First-principles data

With r2SCAN+U+rVV10, we obtain for triclinic MgMn5FeO12 (P1, no. 1) a single-crystal elastic constant C45 of -0.4 GPa, a single-crystal elastic constant C46 of 4.3 GPa and a single-crystal elastic constant C56 of 0.0 GPa.
With r2SCAN+rVV10, we obtain for PtInF6 (C2/m) (remark: elastically unstable) a single-crystal elastic constant C11 of 141 GPa, a single-crystal elastic constant C12 of 5.1 GPa, a single-crystal elastic constant C13 of 92.7 GPa, a single-crystal elastic constant C22 of 47.1 GPa, a single-crystal elastic constant C23 of 11.3 GPa and a single-crystal elastic constant C33 of 116 GPa.
With DFT-r2SCAN, we obtain for orthorhombic La3InO6 (Cmc2_1, no. 36) a single-crystal elastic constant C44 of 38.1 GPa, a single-crystal elastic constant C55 of 37.1 GPa and a single-crystal elastic constant C66 of 36.0 GPa.
Calculations on tetragonal La5GeTe4 (I4/m, no. 87) with r2SCAN+rVV10 yield a single-crystal elastic constant C16 of 22.9 GPa.
With DFT-r2SCAN, we obtain for rhombohedral La2RhIr3 (R-3m, no. 166) a single-crystal elastic constant C11 of 272 GPa, a single-crystal elastic constant C12 of 143 GPa, a single-crystal elastic constant C13 of 123 GPa, a single-crystal elastic constant C33 of 266 GPa, a single-crystal elastic constant C44 of 56.0 GPa and a single-crystal elastic constant C14 of 13.9 GPa.
Calculations on La4RuZn2 (C2/m) with DFT-r2SCAN yield a single-crystal elastic constant C11 of 51.6 GPa, a single-crystal elastic constant C12 of 31.4 GPa, a single-crystal elastic constant C13 of 30.1 GPa, a single-crystal elastic constant C22 of 72.9 GPa, a single-crystal elastic constant C23 of 43.3 GPa and a single-crystal elastic constant C33 of 50.5 GPa.
With DFT-r2SCAN, we obtain for RuCuP (Pmn21) a single-crystal elastic constant C11 of 227 GPa, a single-crystal elastic constant C12 of 93.7 GPa, a single-crystal elastic constant C13 of 143 GPa, a single-crystal elastic constant C22 of 242 GPa, a single-crystal elastic constant C23 of 140 GPa and a single-crystal elastic constant C33 of 310 GPa.
With DFT-r2SCAN, we obtain for orthorhombic SrCa2Au (Pnma, no. 62) (remark: elastically unstable) a single-crystal elastic constant C44 of -1.0 GPa, a single-crystal elastic constant C55 of 13.8 GPa and a single-crystal elastic constant C66 of 13.8 GPa.